Calculated properties

SnO2:Se (P42/mnm, 3.12% of the O sublattice, [Se] = 1.7×10²¹ cm⁻³), supercell with periodic neutral dopants, lattice constants from r2SCAN for the undoped host, m site, no spin-orbit
functional: LAK on r2SCAN geometries
remark: the same calculation in HSE06 missed its lab check; another form is close in energy, and other methods may prefer it; other states lie between the host-like edges
calculated change in the band gap on doping (between the host-like band edges): 0.325 eV

α-cristobalite SiO2(101) surface with 4.9 single silanol groups per nm², C atom (in a molecule with no bond to the surface; bonded to 3 H and N; one of 4 alike) of intact adsorbed W(NtBu)2(NMe2)2, areal coverage of 0.61 per square nanometer
functional: r2SCAN ΔSCF on r2SCAN+rVV10 geometries
remark: its lab check passed, but had no case like this
core-level C 1s binding energy (from the vacuum level of the adsorbate-free surface, calibrated to one measured line): 290.85 eV

gaseous PtHMe(cod), name: (1,5-cyclooctadiene)hydrido(methyl)platinum
functional: B2GP-PLYP-D3(BJ)//ωB97X-D3(BJ)
remark: not checked against measurements
vertical ionization energy: 8.16 eV
adiabatic ionization energy: 7.83 eV

individual P atom on the (110) surface of Rh
functional: RPBE
remark: not checked against measurements
adsorption energy from the free atom (negative if bound): -5.480 eV

aminated monoclinic HfO2(001) with 3.8 bridging NH2 and 3.8 bridging OH per nm², band of the Hf-Cl stretch of Cl bonded to Hf (the lower in wavenumber of 2 such; one mode per cell) at the reacting site after the step N-H* + HfCl4 → N-HfCl3* + HCl, cell area 1.1 nm²
functional: rev-vdW-DF2
remark: not checked against measurements; the product may have lower forms; less sure, as it couples to atoms that were held
infrared intensity (per cell, field normal to the surface): 11 km/mol

gaseous SiCl3I, name: trichloroiodosilane
functional: G0W0@ωB97X-D3(BJ)//ωB97X-D3(BJ)
binding energy of occupied level 1 (counted from the highest, with levels of like energy grouped): 10.5 eV
binding energy of occupied level 2 (counted from the highest, with levels of like energy grouped): 11.9 eV
binding energy of occupied level 3 (counted from the highest, with levels of like energy grouped): 12.1 eV
binding energy of occupied level 4 (counted from the highest, with levels of like energy grouped): 12.6 eV
binding energy of occupied level 5 (counted from the highest, with levels of like energy grouped): 13.2 eV
binding energy of occupied level 6 (counted from the highest, with levels of like energy grouped): 14.4 eV

ordered PbZr0.5Ti0.5O3 (R3m), Pt-for-Zr substitution
functional: G0W0@r2SCAN + r2SCAN relaxation energies
remark: spin-orbit coupling matters here, and is left out; less sure for a partly filled d or f shell; may be too deep; the host's gap is unsure; not converged with the cell's size; not checked against measurements
transition level above valence band (0/-4): 2.41 eV

silicon-rich hydrogenated amorphous silicon nitride (SiN:H) with 13% H (modelled as Si52N56H16), reaction Si-H + HCl → Si-Cl + H2 of one molecule with one Si-H bond, at one 1.48 Å bond picked as typical, with the attacked Si bonded to 1 H, 2 N and 1 Si, and the leaving H to 1 Si
functional: r2SCAN on r2SCAN+rVV10 geometries
remark: not checked against measurements; the glass is a bond-switching model
energy of the molecule beside the bond before it reacts (relative to the free gas and the empty glass): 0.81 eV

splitting of chemisorbed CH3NH2 into adsorbed CH2NH2 and a hydrogen adatom on Si-terminated Mo5Si3(110)
functional: harmonic transition-state theory on r2SCAN+rVV10//rev-vdW-DF2
remark: the same calculation in rev-vdW-DF2 missed its lab check on barriers
log10 of the forward rate constant in s⁻¹ (200 °C): 3.2
log10 of the forward rate constant in s⁻¹ (300 °C): 4.8
log10 of the forward rate constant in s⁻¹ (400 °C): 5.8
log10 of the backward rate constant in s⁻¹ (300 °C, per site at unit coverages): 2.7
log10 of the reaction probability per collision from the gas (300 °C): -2.4

reaction AlH(Me-amd)* → AlH* + Me-amd* on Al/Cu-terminated η2-CuAl(001) (axes b < c < a), Me-amd: N,N'-dimethylacetamidinate
functional: RPBE//rev-vdW-DF2
remark: this method puts whole depositions too far uphill
reaction energy (each species adsorbed separately): -0.21 eV

baddeleyite (zirconia), interstitial C, net magnetization 0 μB (q = +2), 1 μB (q = +1)
functional: HISS + one-dimensional multiphonon theory with HSE06 coupling
remark: one charge is never the lowest (negative U); other routes probably dominate; depends on where the coupling is taken; such values missed their lab check badly, and real capture can be far faster
direct multiphonon capture cross-section at 300 K (electron capture at charge +2): 8.2e-16 cm²

amorphous In-Ga-Zn oxide (In:Ga:Zn = 2:1:2), O atom (bonded to 3 In and 1 Ga; 3.93 Å from the defect) at interstitial H (charge -1; as a hydroxyl; nearest metals Zn at 2.6 Å, Zn at 2.7 Å, In at 2.7 Å, Ga at 3.0 Å and Zn at 3.2 Å)
functional: r²SCAN
remark: such values missed their lab check; a learned potential made the glass; it may ionize in a larger cell; metals trap two of the electrons, and in HSE06 such forms are almost never as stable as charge +1; includes a lasting rearrangement of the glass
quadrupole coupling C_Q of ¹⁷O: 3.33 MHz
field-gradient asymmetry η: 0.43

BP (F-43m) with O on 6.25% of the P sites (2.7×10²¹ cm⁻³), periodic array of neutral dopants, at the undoped r2SCAN lattice, site symmetry 3m, no spin-orbit coupling
functional: HSE06 on r2SCAN geometries
remark: not checked against measurements
calculated mean energy of the majority-spin impurity band in the gap (above the valence band edge): 0.89 eV
calculated bottom of the majority-spin impurity band in the gap (above the valence band edge): 0.74 eV
calculated top of the majority-spin impurity band in the gap (above the valence band edge): 0.96 eV
filling of the majority-spin impurity band in the gap: 100 %
share on O of the majority-spin impurity band in the gap: 7 %
share on O's neighbors of the majority-spin impurity band in the gap: 44 %

wurtzite cadmium selenide, Bi-for-Se substitution
functional: G0W0@r2SCAN + r2SCAN+rVV10 relaxation energies
remark: spin-orbit coupling matters here, and is left out; not converged with the cell's size; not checked against measurements
transition level above valence band (0/-1): 1.23 eV

an O vacancy in amorphous In-Ga oxide (In:Ga = 2:1), mean over 3 sites with 3 In around the O site, Fermi level at the conduction band minimum, against ½O2
functional: HSE06
remark: a learned potential made the glass; not checked against measurements
formation energy (charge +2): 2.64 eV

4H-SiC (P63mc) doped with selenium to 3.0×10²¹ cm⁻³ (6.25% of the silicon sites), ordered array of neutral impurities on quasi-cubic (k) sites, 4 nearest-neighbor C, pure host's r2SCAN lattice, local symmetry C1h, spin-orbit coupling neglected
functional: HSE06 on r2SCAN geometries
remark: not checked against measurements
calculated band gap of the undoped host: 3.137 eV